Experimentally, CdTe (F-43m) has an electron mass of 0.1 m_e (zincblende, 300 K). When zinc-blende CdTe in F-43m, No. 216 is calculated with r2SCAN+rVV10, the electron effective mass m* is 0.09 mₑ. We ran PET-OMAD-S (machine-learned potential) on half-Heusler TiCoSb in F-43m, No. 216 and found that its average volume per atom is 16.4 Å³/atom.